In2GeSiO7 [Cm], -3% biaxial strain in the (001) plane, other dimensions held / PBEsol / nearest-neighbor distance averaged over all atoms: 1.757 Å / smallest first-neighbour distance of indium: 2.042 Å / d_max from In to its first coordination shell: 2.261 Å
c-HfO2 / PBE0@PBE / calculated energy band gap: 6.28 eV; vs lab value: HfO2 (monoclinic, P21/c): band gap 5.7 eV
Ga6Mn9La2Tm [P6/mmm, No. 191] / PBE / formation enthalpy: -0.16 eV atom⁻¹
ZrHfS2Se2, two-dimensional crystal, -1% biaxial strain in its plane / LDA (VWN) / calculated lowest direct bandgap: 0.492 eV